Computed values

Calculations on substitutional Be on the W site in amorphous W<sub>2</sub>N (mean over sites) with r²SCAN (remark: not checked against measurements; a learned potential made the glass; only 2 sites gave a value; sites were chosen for an easy hop of the host's atom) yield a binding energy with an adjacent tungsten vacancy, positive when binding is favorable of 0.12 eV and a vacancy-assisted diffusion activation energy measured from the W self-diffusion value (difference of migration barriers, less the binding to the vacancy) of -1.09 eV.

With RPBE on r2SCAN geometries, we obtain for substitutional Pd on the W site in amorphous Ta<sub>40</sub>W<sub>35</sub>Si<sub>25</sub> (mean over sites) (remark: not checked against measurements; a learned potential made the glass; only 1 site gave a value; sites were chosen for an easy hop of the host's atom) a binding energy with an adjacent tungsten vacancy, positive when binding is favorable of 0.23 eV, a migration barrier into a neighboring W vacancy of 2.02 eV and a vacancy-assisted diffusion activation energy measured from the W self-diffusion value (difference of migration barriers, less the binding to the vacancy) of -0.80 eV.

Calculations on substitutional Zn on the W site in amorphous Ta<sub>40</sub>W<sub>35</sub>Si<sub>25</sub> (mean over sites) with RPBE on r2SCAN geometries (remark: not checked against measurements; a learned potential made the glass; only 1 site gave a value; sites were chosen for an easy hop of the host's atom) yield a binding energy with an adjacent tungsten vacancy, positive when binding is favorable of 0.13 eV, a migration barrier into a neighboring W vacancy of 1.67 eV and a vacancy-assisted diffusion activation energy measured from the W self-diffusion value (difference of migration barriers, less the binding to the vacancy) of -1.05 eV.